First-principles data

compound	symmetry	case	functional	remark	result	observed
HgTi2Zr2	Cmmm	-	r²SCAN	-	density 7.871 g/cm³; mean distance to the nearest neighbour 3.030 Å; lattice constant a 4.348 Å; lattice constant b 21.67 Å; lattice constant c 4.289 Å; mean distance from the Hg site to its 12 nearest neighbours 3.063 Å	-
Pd3In	Pm-3m	+3.6% biaxial strain in the (110) plane	r²SCAN	-	density 10.79 g/cm³; mean distance to the nearest neighbour 2.743 Å; shortest distance from Pd to its first shell of neighbours 2.743 Å; longest distance from Pd to its first shell of neighbours 2.934 Å; strain normal to the (110) plane -3.178 %	-
WNb2Ta3C6	P3m1	-	r²SCAN	-	density 12.32 g/cm³; mean distance to the nearest neighbour 2.218 Å; lattice constant a 3.151 Å; lattice constant c 15.43 Å; mean distance from the W site to its 6 nearest neighbours 2.202 Å	-
SiZrTi2O8	P422	-	r²SCAN	-	density 4.955 g/cm³; mean distance to the nearest neighbour 1.917 Å; lattice constant a 4.901 Å; lattice constant c 4.786 Å; mean distance from the Si site to its 8 nearest neighbours 2.027 Å	-
CdMgS2	Pmc21	-	HSE	-	density 3.468 g/cm³; mean distance to the nearest neighbour 2.473 Å; lattice constant a 4.099 Å; lattice constant b 7.079 Å; lattice constant c 6.629 Å; mean distance from the Cd site to its 4 nearest neighbours 2.549 Å	-
VTiMnO4	Cm	-	GGA-PBEsol	not the ground state	density 5.072 g/cm³; mean distance to the nearest neighbour 1.978 Å; lattice constant a 10.49 Å; lattice constant b 2.918 Å; lattice constant c 5.360 Å; β of the conventional cell 119.7 °	-
VTiMnTe4	Cm	-	GGA-PBEsol	not the ground state	density 7.101 g/cm³; mean distance to the nearest neighbour 2.671 Å; lattice constant a 13.90 Å; lattice constant b 3.738 Å; lattice constant c 6.770 Å; β of the conventional cell 118.0 °	-
Ca2GeO4	Ama2	-	r²SCAN	-	density 3.831 g/cm³; mean distance to the nearest neighbour 1.903 Å; lattice constant a 7.657 Å; lattice constant b 8.597 Å; lattice constant c 5.709 Å	Ca2GeO4 (γ, olivine type, Pnma): density = 3.53 g/cm³